Calculated properties

Within PET-OMat-S (machine-learned potential), trigonal W3MoN4 (P3m1, #156) is found to have a c44 of 52.67 GPa.
CsCl-type CdAu was studied in PBEsol, where its DOS near EF (about ±0.2 eV) equals 0.248 states/eV per atom.